AlSBr in P3m1 by r2SCAN+D3(BJ) => energy relative to the P21/m phase 9.05 meV atom⁻¹